crystal	system	method	remark	work function [eV]
TaMoS4	two-dimensional (2D) nanosheet	rev-vdW-DF2	-	6.14
ZrSnSe4	two-dimensional (2D) nanosheet	LDA	-	6.02
ZrTiAs2Br2	sheet	revPBE	-	4.91
ordered FeSe0.5Te0.5	two-dimensional (2D) nanosheet	PBE	doubtful	4.92
Mo2TaS5Se	two-dimensional (2D) nanosheet	PBEsol	doubtful	5.67
vanadium(IV) sulfide (VS2)	two-dimensional (2D) nanosheet	vdW-DF	doubtful	5.64
PdTaNbSe6	two-dimensional (2D) nanosheet, +4.8% in-plane biaxial strain	LDA	-	5.53
FeOCl	sheet	PBEsol	not the ground state	6.30
MoReTe4	two-dimensional (2D) nanosheet	PBEsol	-	4.43
Nb2Se2STe	two-dimensional (2D) nanosheet, in the unit cell of Mo2Se2STe	PW91	doubtful	4.88
CuBi2S4	two-dimensional (2D) nanosheet, in the unit cell of MnBi2S4	WC	-	5.75
TaWSe4	two-dimensional (2D) nanosheet	PBEsol	-	5.36
AuGaSeTe	two-dimensional (2D) nanosheet	HSE06	doubtful: this k-mesh is coarse for a metal	5.42
ordered NbSe0.5Te1.5	two-dimensional (2D) nanosheet	PBEsol	-	5.12
IrAsI	two-dimensional (2D) nanosheet	r2SCAN	doubtful	4.39
Hf3VSe8	sheet, +1.6% biaxial strain in its plane	PBE	doubtful	5.26